* Mo deposition on an Mo(111) substrate by thermal ALD with sequential exposures to MoOCl₄ and then SiH₄, doses: 10 Pa for 2 s then 100 Pa for 10 s, with 5 s purges: a mean-field microkinetic model on rev-vdW-DF2 (worse than guessing on published processes) (remark: this model missed its lab check; some by-products' volatility is assumed; no growth of Mo, with solid SiO2 favoured; that may be false, as this functional puts deposition too far uphill) net Mo atom uptake per ALD cycle at 100 °C 0.00 atoms/nm²